We ran hybrid DFT (HSE06) on a zirconium substitutional on aluminum in AlN (aluminum nitride) (charge 0, spin 1/2, about Cs symmetry, nucleus: Al with 4 N at 1.85 to 1.90 Å, 3.25 Å from the atom with the most spin, mean of 2 alike) and found that its ²⁷Al CQ is 2.42 MHz, its asymmetry of the EFG tensor is 0.69, its site spin magnetisation (Voronoi-cell integration) is 0.009 electrons, its l = 1 component of the spin population in the atom's PAW sphere is 0.002 electrons and its d-orbital spin population in the atom's PAW sphere is 0.001 electrons.